First-principles data

InGaZnO4 in a low-density amorphous state at 4.75 g/cm³, O atom (neighbours Ga at 1.88 Å (which has 4 O), Ga at 1.90 Å (4 O), In at 2.07 Å (4 O); 2.77 Å from the defect) at an O vacancy (charge +1; the missing O was bonded to 3 In; nearest metals In at 2.0 Å, In at 2.2 Å, In at 2.3 Å, Ga at 3.3 Å and Ga at 3.7 Å) by HSE06 on r2SCAN geometries (remark: not checked against measurements; a learned potential made the glass; this form is never the stable one in HSE06) → isotropic component of the ¹⁷O hyperfine tensor -110 MHz, principal ¹⁷O HFCC (smallest in magnitude) -100 MHz, ¹⁷O hyperfine principal value (intermediate in magnitude) -100 MHz, ¹⁷O hyperfine principal value (largest in magnitude) -131 MHz